{"compound": "Ir_W substitutional defect in amorphous WSi₂", "system": "mean over sites", "method": "r2SCAN", "remark": "not checked against measurements; a learned potential made the glass", "substitution energy with bulk Ir and bulk W as reference states [eV]": -0.77}
{"compound": "gallium nitride", "system": "As substituting for Ga (As_Ga), charge +1, spin 1/2, about C3v symmetry, nucleus: As with 4 N at 1.91 to 2.16 Å, part of the defect, 2.16 Å from the atom with the most spin", "method": "PBEsol on HSE06 geometries", "remark": "this charge is never the stable one; the isotropic part lacks core polarization; in a test radical the isotropic part was over 25% off the all-electron value", "Fermi contact hyperfine constant of ⁷⁵As [MHz]": 3862, "⁷⁵As anisotropic HFCC (A∥ − A_iso)/2 [MHz]": 14.6}
{"compound": "otherwise clean Si (001)-2×1 surface with +3.0% in-plane lattice strain", "system": "reaction BH2* → BH* + H* (decomposition of an adsorbed fragment; the group's H moves to a surface Si atom that is three or more bonds from its site, and its B atom bonds to a surface Si atom that is two bonds from its site) at the two atoms of one dimer (Si-BH2 and Si-H), 2.51 nm² cell", "method": "r²SCAN+rVV10", "remark": "not checked against measurements; a bare dimer is flat rather than buckled in some state; its electronic state is in doubt; on this stretched face a flat dimer may be lower; the surface rearranged as it relaxed", "energy change of the reaction [eV]": -0.74}
{"compound": "gaseous WO2(NMe2)", "system": "name: (dimethylamido)dioxotungsten", "method": "binary-encounter-Bethe (BEB) theory on Hartree-Fock orbitals with an ωB97M-V threshold", "remark": "not checked against measurements; Hartree-Fock's electronic state may differ from DFT's", "electron-impact ionization rate constant (Maxwellian EEDF, Te = 2 eV) [m³/s]": 2.2e-16, "electron-impact ionization rate constant (Maxwellian EEDF, Te = 3 eV) [m³/s]": 1.9e-15, "electron-impact ionization rate constant (Maxwellian EEDF, Te = 5 eV) [m³/s]": 1.4e-14, "electron-impact ionization rate constant (Maxwellian EEDF, Te = 10 eV) [m³/s]": 8e-14}
{"compound": "Mo₃Si film grown by thermal ALD from successive MoF₆, Si₂Cl₆ and H₂ exposures, in that order, on Si-terminated Mo₃Si(110)", "system": "doses: 10 Pa for 2 s then 100 Pa for 10 s then 100 Pa for 10 s, with 5 s purges", "method": "a mean-field microkinetic model on r²SCAN+rVV10//rev-vdW-DF2 (worse than guessing on published processes)", "remark": "this model missed its lab check; saturation is unsure, as dense layers rebuild the surface; self-limited growth, off the film's composition", "net per-cycle Mo growth at 400 °C [atoms/nm²]": 0.65, "net per-cycle Si growth at 400 °C [atoms/nm²]": 0.00}
{"compound": "N₂O(ads) → NO(ads) + N(ads) on the Ni(111) surface", "method": "rev-vdW-DF2", "remark": "not checked against measurements", "surface reaction energy ΔE, each adsorbate in its own cell [eV]": -1.65}
{"compound": "Sr substituting for Al at the 180° domain wall on (10-10) in wurtzite AlN", "system": "the zigzag inversion boundary IDB*, charge -1, one defect per 93 Å² of wall, wall moving held flat", "method": "r²SCAN+rVV10", "remark": "not checked against measurements; uncorrected for its images' field, which can attract the wall", "easier-direction activation barrier for a domain-wall step across the defect [eV]": 3.518, "energy barrier for the DW to step through the point defect, hard direction of motion [eV]": 3.795, "overall DW propagation barrier across the defect site (easier direction) [eV]": 3.743, "overall activation energy for the domain wall to cross the defect, harder direction [eV]": 3.838}
{"compound": "CCH2CH2CH(O)CHC adsorbed on Ru(0001)", "method": "optB88-vdW//rev-vdW-DF2", "remark": "the same calculation in rev-vdW-DF2 missed its lab check", "formation energy (gas-phase references: CH₄, H₂O, H₂) [eV]": 4.54}
{"compound": "amorphous InGaZnO₄ quenched at 3 K/ps", "system": "O atom (bonded to 2 In and 1 Ga; 2.77 Å from the defect) at an O vacancy holding one H (charge +1; as H on metal; the missing O was bonded to 2 In and 1 Ga; nearest metals Ga at 1.8 Å, In at 2.0 Å, In at 2.4 Å, Zn at 3.2 Å and Zn at 3.3 Å)", "method": "r2SCAN", "remark": "not checked against measurements; a learned potential made the glass; without the cell's charged background, about 0.2 eV higher per unit of positive charge; with the core hole its sign may differ", "initial-state contribution to the O 1s binding energy shift from the average over O atoms in the defect-free film [eV]": 0.16, "O 1s BE shift (initial state only, same atom, defective minus pristine) [eV]": 0.12}
{"compound": "WSi2", "space_group": "I4/mmm", "system": "C11b structure, in uniaxial strain normal to (110), lateral lattice held", "method": "r2SCAN", "volume change at 1.2% tensile strain [%]": 1.2, "volume change at 3% tensile strain [%]": 3.0, "volume change at 6% tensile strain [%]": 6.0, "volume change at 9% tensile strain [%]": 9.0}
{"compound": "SrTiO₃ (perovskite, 8 f.u.) with 1 Zn-for-Ti and 2 Ta-for-Ti substitutions", "system": "lowest arrangement found, stress-free, space group P1, pseudocubic axes a ≤ b ≤ c", "method": "PBEsol on r²SCAN+rVV10 geometries", "remark": "not checked against measurements; its symmetry isn't settled", "mean Born effective charge Z*aa of Ta [e]": 7.96, "average Born dynamical charge of Ta along b [e]": 7.95, "⟨Z*cc⟩ of Ta [e]": 7.06, "mean Born effective charge Z*aa of Zn [e]": 2.88, "average Born dynamical charge of Zn along b [e]": 2.88, "⟨Z*cc⟩ of Zn [e]": 2.76}
{"compound": "MoCl₄ adsorbed on Mo(110) with an Si precoverage of 10.7 nm⁻²", "system": "1.12 nm² cell", "method": "rev-vdW-DF2", "remark": "this method missed its lab check on clean surfaces; an adsorbed state may be short-lived; it may split as it lands", "change in adsorption energy relative to the clean surface (positive = weaker binding) [eV]": 3.42}
{"compound": "Pca2₁ Hf₀.₅Zr₀.₅O₂ with 6.25% Ba on cation sites, compensated by vacancies on 3.12% of O sites", "system": "stress-free, one quasi-random Hf15Zr15Ba2O62 cell, single domain, axis 1 the long one and 3 along the polarization as counted from fluorite", "method": "PBEsol", "remark": "not checked against measurements", "elastic stiffness coefficient c11 (Voigt notation) [GPa]": 335, "elastic stiffness coefficient c22 (Voigt notation) [GPa]": 313, "elastic stiffness coefficient c33 (Voigt notation) [GPa]": 325, "elastic stiffness coefficient c23 (Voigt notation) [GPa]": 104, "elastic stiffness coefficient c13 (Voigt notation) [GPa]": 102, "elastic stiffness coefficient c12 (Voigt notation) [GPa]": 124}
{"compound": "gaseous PH2Cl", "system": "name: chlorophosphine", "method": "B2GP-PLYP-D3(BJ)//ωB97X-D3(BJ)", "remark": "not checked against measurements", "AIE [eV]": 9.55, "adiabatic electron affinity (AEA) [eV]": 0.65, "vertical detachment energy of the anion [eV]": 2.42}
{"compound": "CuH* + * → Cu* + H* on Al-terminated θ-CuAl₂(001), with * a surface site", "method": "harmonic transition-state theory on rev-vdW-DF2", "remark": "this method missed its lab check on barriers; the surface itself rearranges", "log10 of the forward rate coefficient in s⁻¹ at 200 °C": 9.4, "log10 of the forward rate coefficient in s⁻¹ at 300 °C": 10.1, "log10 of the forward rate coefficient in s⁻¹ at 400 °C": 10.5}
{"compound": "gas-phase reaction SiHF3 → SiF2 + HF", "method": "rev-vdW-DF2//PBE0-D3(BJ)", "remark": "not checked against measurements", "298 K enthalpy of reaction [kJ mol⁻¹]": 268.3}
{"compound": "CF₂ adsorbed on a bare MgO(100) slab", "system": "coverage 0.71 per nm², reacted: split into CO (with O from the surface, on Mg) and 2 × F (on Mg), 2 C-F bonds opened", "method": "RPBE-D3//r²SCAN+rVV10", "remark": "not checked against measurements; other products may be lower", "ΔE_ads, reactive, from the gas phase (exothermic < 0) [eV]": -3.67}
{"compound": "O interstitial in an amorphous In-Ga mixed oxide (In:Ga = 1:2 by moles of metal)", "system": "at a site where it rests at charge 0 as a peroxide ion, with O bonded to Ga at 2.01 Å, Ga at 2.10 Å, In at 2.45 Å, and O bonded to Ga at 1.94 Å, In at 2.33 Å", "method": "HSE06 (relaxed in HSE06)", "remark": "a learned potential made the glass; not checked against measurements, and a related check on crystals missed; one site in one model", "(1−/0) defect level below the bottom of the conduction band [eV]": 0.68, "(2−/1−) defect level below the bottom of the conduction band [eV]": 1.70, "(2−/0) defect level above the top of the valence band [eV]": 1.84, "(1−/0) defect level above the top of the valence band [eV]": 2.35, "(2−/1−) defect level above the top of the valence band [eV]": 1.33}
{"compound": "wurtzite AlN:Sc with 41.7% cation substitution and Sc columns running along the c axis", "system": "stress-free, Al28Sc20N48 cell", "method": "HSE06", "static k value perpendicular to the c-axis at fixed strain": 9.66, "clamped static relative permittivity along the c axis": 14.24}
{"compound": "clean α-Al₂O₃(0001) slab", "system": "surface O atom (bonded to H and 3 Al; 0.1 Å below the adsorbate-free surface's top heavy atom) beside reacted HBr (split into Br (on Al) and H (on O)), coverage 0.73 per nm²", "method": "r²SCAN on r²SCAN+rVV10 geometries", "remark": "other products may be lower", "initial-state Bader charge of O (no core hole) [e]": -1.52, "net Bader charge of the core-ionized oxygen atom, core-hole charge included [e]": -0.97}
{"compound": "the gas-phase dissociative ionization e⁻ + CuCp(PH3) → CuCp⁺ + PH3 + 2 e⁻", "method": "ωB97M-V//ωB97X-D3(BJ)", "remark": "not checked against measurements", "reaction threshold energy from thermochemistry at 0 K [eV]": 9.17}
{"compound": "O vacancy near the a-Al₂O₃/c-In₂O₃(001) (bixbyite) interface", "system": "7.3 Å into the bixbyite In2O3 from interface 1, at a site bonded to 4 In, Fermi level at the VBM of bixbyite In2O3, against O2 molecules", "method": "HISS", "remark": "one site in one model; not converged with the cell's size; not checked against measurements", "formation energy (q = +2) [eV]": -2.19}
{"compound": "SiHBr3 adsorbed on Si-terminated TaSi2(10-12)", "method": "rev-vdW-DF2", "longest Br-Si bond length in the adsorbate [Å]": 2.22, "Si-H bond length of the adsorbed species [Å]": 1.48}
{"compound": "an isolated pair of neutral Si and Ag atoms", "system": "lowest electronic state found, the interaction energy over the bare nuclei's repulsion", "method": "scalar-relativistic r²SCAN", "remark": "not checked against measurements", "V(r)/[Z₁Z₂e²/(4πε₀r)] at a separation of 0.5 Å": 0.0647, "V(r)/[Z₁Z₂e²/(4πε₀r)] at a separation of 0.6 Å": 0.0445, "V(r)/[Z₁Z₂e²/(4πε₀r)] at a separation of 0.7 Å": 0.0318, "V(r)/[Z₁Z₂e²/(4πε₀r)] at a separation of 0.8 Å": 0.0230, "V(r)/[Z₁Z₂e²/(4πε₀r)] at a separation of 0.9 Å": 0.0158, "V(r)/[Z₁Z₂e²/(4πε₀r)] at a separation of 1 Å": 0.0107}